Simulation summary

Crystal & Space group & System & Functional & Remark & Result \\
\hline
amorphous indium gallium zinc oxide with an atomic ratio of In:Ga:Zn = 3:2:1 & - & O atom (neighbours Ga at 1.88 Å (which has 4 O), In at 2.14 Å (6 O), In at 2.23 Å (5 O), Ga at 2.24 Å (5 O)), defect-free, quenched sample 2, 1 eV broadening, energy scale calibrated to ZnO's measured peak & LAK with a full core hole on r2SCAN geometries & such values missed their lab check; a learned potential made the glass & onset of the O K-edge absorption (where the cross-section reaches 0.25 Mb) 532.11 eV; centroid of the O K-edge absorption (over 528 to 548 eV) 538.78 eV; peak energy of the O K-edge absorption (1st of 3 peaks) 533.8 eV; peak energy of the O K-edge absorption (2nd of 3 peaks) 539.2 eV; peak energy of the O K-edge absorption (3rd of 3 peaks) 546.2 eV \\
h-BN & P63/mmc, No. 194 & C_N–C_N complex, at the measured lattice, charge +1, spin 1/2, about C2v symmetry, nucleus: B with 1 N at 1.42 Å and 2 C at 1.51 Å, 1.51 Å from the atom with the most spin & r2SCAN on HSE06 geometries & in a test radical the isotropic part was over 25% off the all-electron value & isotropic ¹¹B hyperfine coupling a -19.8 MHz; axial ¹¹B hyperfine coupling b (A∥ = a + 2b) 1.88 MHz \\
amorphous indium gallium zinc oxide with an atomic ratio of In:Ga:Zn = 4:1:1 & - & In atom (bonded to 5 O; 3.24 Å from the defect) at interstitial H (charge +1; as a hydroxyl; nearest metals Ga at 2.3 Å, Ga at 2.6 Å, In at 2.7 Å, Zn at 3.2 Å and In at 3.2 Å) & r2SCAN & such values missed their lab check, which had only other elements; a learned potential made the glass & quadrupole coupling C_Q of ¹¹⁵In 114 MHz; field-gradient asymmetry η 0.74 \\
otherwise clean InP(001) with the (2×4) mixed-dimer reconstruction & - & reaction H2(g) + Cl* → H* + HCl(g) (exchange with a surface group; the molecule's H atom bonds to the surface group's Cl atom, and the rest of the molecule stays on the surface) at a surface In atom, a neighbouring P bears H, 2.77 nm² cell & HSE06-D3(BJ)//r2SCAN+rVV10 & not checked against measurements & activation barrier (from the adsorbed state) 1.43 eV; transition-state energy (relative to the separated reactants) 1.33 eV; reverse barrier (from the adsorbed products) 0.43 eV; overall barrier (largest rise from any state to a later one, desorption included) 1.43 eV \\
wurtzite GaN & P63mc & Li on Ga's site next to Si on Ga's site, charge 0, spin 1/2, about Cs symmetry, nucleus: Ga with 4 N at 1.95 Å, 4.37 Å from the atom with the most spin, mean of 2 alike & DD-PBE0 on HSE06 geometries & the isotropic part lacks core polarization & isotropic ⁶⁹Ga hyperfine coupling a -7.33 MHz; axial ⁶⁹Ga hyperfine coupling b (A∥ = a + 2b) 0.89 MHz \\
indium zinc oxide (amorphous, 2 In per 1 Zn) & - & In atom (bonded to 6 O; 3.45 Å from the defect) at an O vacancy holding two H (charge 0; as two H on metals; the missing O was bonded to 1 In and 2 Zn; nearest metals Zn at 2.0 Å, In at 2.1 Å, Zn at 2.3 Å, In at 3.4 Å and In at 3.4 Å) & r2SCAN & not checked against measurements; a learned potential made the glass; with the core hole its sign may differ & initial-state In 1s binding-energy shift (relative to its element's mean in the defect-free film) -0.14 eV; initial-state In 1s binding-energy shift (relative to the same atom without the defect) -0.29 eV \\
amorphous Ti30Si45O25 & - & melt-quenched, atoms at rest & PBEsol + Kubo-Greenwood & the same calculation in r2SCAN missed its lab check on glasses; glasses richer in Si come out far too low; its elements have begun to separate, so it may depend on the cell's size; a learned potential made the glass & residual resistivity 248 μΩ cm \\
gallium zinc oxide (amorphous, 2 Ga per 1 Zn) & - & Ga atom (bonded to 4 O; 2.94 Å from the defect) at an O vacancy holding one H (charge -1; as H on metal; the missing O was bonded to 2 Ga and 1 Zn; nearest metals Ga at 1.4 Å, Zn at 1.8 Å, Ga at 2.2 Å, Ga at 3.1 Å and Ga at 3.2 Å) & r2SCAN & not checked against measurements; a learned potential made the glass; metals trap two of the electrons; without the cell's charged background, about 0.2 eV higher per unit of positive charge; with the core hole its sign may differ & initial-state Ga 1s binding-energy shift (relative to its element's mean in the defect-free film) 0.59 eV; initial-state Ga 1s binding-energy shift (relative to the same atom without the defect) 0.22 eV \\
N(CH3)2-precovered (3.7 nm⁻²), Si-terminated Mo3Si(110) with adsorbed MoO2Br2 & - & 1.35 nm² cell & r2SCAN+rVV10//rev-vdW-DF2 & the same calculation in rev-vdW-DF2 missed its lab check on clean surfaces; the layer rearranges into a higher form than its reference, and a lower one may exist; it may split as it lands; the search may have missed a lower arrangement of the layer & change in adsorption energy from the clean surface (positive if weaker) 0.43 eV \\
interstitial hydrogen in amorphous indium silicon oxide (In:Si = 14:1) & - & 152-atom sample no. 4 & HISS + transition-state theory with r2SCAN prefactors & a learned potential made the glass; the activation energy is too high, to judge by measurements on In-Ga-Zn oxides & activation energy of the defect's diffusivity (charge +1, 100 to 400 °C) 1.11 eV; log10 of the diffusivity's Arrhenius prefactor in cm²/s (charge +1, 100 to 400 °C) -1.2 \\
MgF2(110) & - & reaction Mg(en)* + 2 F* → Mg vacancy + MgF2(en)(g) (en = ethylenediamine) at a top Mg atom (originally bonded to 5 F), 1.58 nm² cell & r2SCAN+rVV10 & not checked against measurements & desorption energy of the etch product 6.71 eV \\
CoSi2 & Fm-3m, No. 225 & interstitial Ar (Ar_i) diffusion, at rest Ar takes a site of Co and pushes that atom out & r2SCAN+rVV10 on rescaled r2SCAN geometries & not checked against measurements; the small cell strains the saddle, raising its energy; an unconverged hop may be higher; a lower path may have been missed & migration barrier for diffusion in three dimensions (without zero-point energy) 3.10 eV; migration barrier for diffusion in three dimensions (with zero-point energy from r2SCAN) 3.09 eV \\
gallium zinc oxide (amorphous, 5 Ga per 1 Zn) & - & O atom (bonded to 3 Ga; 3.11 Å from the defect) at an O vacancy holding two H (charge 0; as two H on metals; the missing O was bonded to 2 Ga and 1 Zn; nearest metals Ga at 1.7 Å, Ga at 1.9 Å, Zn at 2.0 Å, Ga at 3.0 Å and Ga at 3.2 Å) & LAK on r2SCAN geometries & such values missed their lab check; a learned potential made the glass & quadrupole coupling C_Q of ¹⁷O 4.02 MHz \\
amorphous indium gallium zinc oxide with an atomic ratio of In:Ga:Zn = 1:4:1 & - & O atom (bonded to 3 Ga; 3.99 Å from the defect) at an O vacancy (charge +2; the missing O was bonded to 3 Ga; nearest metals Ga at 1.6 Å, Ga at 2.3 Å, Ga at 3.0 Å, Ga at 3.2 Å and Ga at 3.3 Å) & r2SCAN & such values missed their lab check; a learned potential made the glass; includes a lasting rearrangement of the glass & quadrupole coupling C_Q of ¹⁷O -2.89 MHz; field-gradient asymmetry η 0.75 \\
indium zinc oxide (amorphous, 1 In per 1 Zn) & - & O atom (of a hydroxyl; neighbours Zn at 2.03 Å (which has 5 O), In at 2.27 Å (6 O), In at 2.36 Å (5 O); H at 0.984 Å; 0.98 Å from the defect) at interstitial H (charge +1; as a hydroxyl; nearest metals Zn at 2.5 Å, Zn at 2.6 Å, Zn at 2.6 Å, In at 2.6 Å and In at 2.8 Å) & r2SCAN & such values missed their lab check; a learned potential made the glass & quadrupole coupling C_Q of ¹⁷O -5.04 MHz; field-gradient asymmetry η 0.38 \\
adsorbate-free Ag (111) facet & - & surface Ag atom (bonded to H and 9 Ag; 0.1 Å above the adsorbate-free surface's top heavy atom; one of 3 alike) beside the adsorbed product of the step H2O → OH* + H* (H2O dissociates at a bond to H), coverage 0.87 per nm² & PBEsol ΔSCF on r2SCAN+rVV10 geometries & the product may have lower forms & core-level Ag 3d5/2 binding energy (from the Fermi level, calibrated to one measured line) 368.27 eV; core-level Ag 3d5/2 binding-energy shift (relative to the substrate's own line) -0.05 eV \\
near-interface V_N, Si3N4 on the polar faces of Al0.25Ga0.75N & - & 5.3 Å into the amorphous Si3N4 from interface 2, the N face, (000-1), of Al0.25Ga0.75N against Si3N4, total charge +2, reaction: H in the N vacancy → the vacancy + H on a nearby anion & r2SCAN + harmonic transition-state theory & one path at one site in one model; a route with other bond changes is lower; only H's modes are counted; no tunnelling; not checked against measurements & kinetic isotope effect on the forward rate, hydrogen over deuterium (at 125 °C) 2.0; kinetic isotope effect on the forward rate, hydrogen over deuterium (at 400 °C) 1.6 \\
extra O atom at an interstitial site near the amorphous ZrO2/amorphous Al2O3 interface & - & 4.9 Å into the amorphous Al2O3 from interface 1, bonded to 2 Al + 1 O at charge +2, bonded to 4 Al at charge -2 & HSE06 & one site in one model; includes a wider rearrangement of the stack; this method missed its lab check; includes rebonding & mass-weighted displacement ΔQ between the charge states (0/-2) 22.2 amu^½ Å \\
wet step in which water, helped by H3PO4, hydrolyses the Si-O bond of Si(OH)3-OSi(CH3)3 (silylated oxide or low-k film cluster model) in aqueous solution & - & 3 further explicit waters, etchant at 1 mol/L, associative path & PBE0-D3(BJ)/SMD//B3LYP-D4 & this method missed its lab check; in ωB97M-V/SMD it lies below a neighboring minimum, so is no barrier from that side & Gibbs energy of the third transition state relative to the separated reactants (Si-O breaks, 25 °C) 81.7 kJ/mol \\
interstitial H in amorphous In2O3 (in cells of 150 atoms) & - & mean over samples & HISS & a learned potential made the glass; not checked against measurements & transition level below conduction band (+1/-1, between each charge's most stable site, counting only the hydride at -1) -1.13 eV \\
a Ga dangling bond (backed by three N) near the interface of SiO2 on the polar faces of GaN & - & 0.7 Å into the GaN from interface 1, the Ga face, (0001), of GaN against SiO2, total charge 0, reaction: among the atoms of Ga• + H2S, a step that breaks Ga-O, Ga-O and S-H and forms Ga-H and Ga-S & RPBE & one path at one site in one model; not checked against measurements & energy of the initial state relative to the neutral dangling bond alone and H2S in the gas 1.64 eV; energy of the final state relative to the neutral dangling bond alone and H2S in the gas 0.61 eV \\
β2(2×4) GaAs (001) slab with an otherwise bare surface & - & reaction Ga(C2H5)2* → GaC2H5* + H* + C2H4(g) (β-hydride elimination; the group's β H atom goes to a surface As atom that is two bonds from its site) at a threefold atom at the trench's edge and the dimer atom that it bears (Ga-H and As-Ga(C2H5)2), 2.55 nm² cell & rev-vdW-DF2//r2SCAN+rVV10 & not checked against measurements; the initial surface has a lower form & reaction energy (to the separated products) 1.97 eV; reaction energy (to the adsorbed products, before desorption) 1.59 eV \\
WC & P-6m2, No. 187 & WC-type structure, under a constant hydrostatic pressure of 8 GPa, in tension along [2-1-10], other stresses relaxed, stress and strain counted from the hydrostatic state & r2SCAN & not checked against measurements & ideal tensile strength (first peak of the true stress) 72.0 GPa; engineering tensile strain at the peak stress 22.5 % \\
protonolysis reaction BClI2(g) + HI(g) → BI3(g) + HCl(g) & - & - & transition-state theory with Eckart tunneling on r2SCAN-D4//ωB97X-D3(BJ) & the same calculation in ωB97M-V missed its lab check on rates & log10 of the rate constant in cm³ molecule⁻¹ s⁻¹ (100 °C, high-pressure limit) -25.9; log10 of the rate constant in cm³ molecule⁻¹ s⁻¹ (200 °C, high-pressure limit) -23.3; log10 of the rate constant in cm³ molecule⁻¹ s⁻¹ (300 °C, high-pressure limit) -21.6; log10 of the rate constant in cm³ molecule⁻¹ s⁻¹ (400 °C, high-pressure limit) -20.3 \\